At the r²SCAN level, orthorhombic Ga$_9$Ge$_{11}$La$_{12}$ in Amm2, #38 shows a Ga–Ge nearest-neighbor distance of 2.64 angstrom, a NN Ge–Ge separation of 2.66 angstrom, a La–Ga nearest-neighbor distance of 3.05 angstrom and a La–Ge nearest-neighbor distance of 3.15 angstrom.
According to r²SCAN, hexagonal As$_2$Hf$_6$Zn in P$\bar{6}$2m, #189 has a Hf–Zn nearest-neighbor distance of 2.61 angstrom and a Hf–As nearest-neighbor distance of 2.79 angstrom.